gas-phase dissociative electron attachment e⁻ + SnF4(NMe3) → SnF4⁻ + NMe3 by ωB97M-V//ωB97X-D3(BJ) (remark: not checked against measurements) -> thermochemical threshold energy at 0 K -1.00 eV
a free-standing (112) film of 6 cation layers cut from anatase (I41/amd) TiO2, with 3 HF taken up on each face per 29 Å² cell by HSE06 on r²SCAN+rVV10 geometries (remark: not checked against measurements; some molecules are loosely bound and turn easily; sensitive to the arrangement of H; the k-mesh can miss a band edge) -> ionisation energy (mean of both faces) 8.99 eV, electron affinity (mean of both faces) 5.03 eV, calculated band gap (counting any surface states) 3.96 eV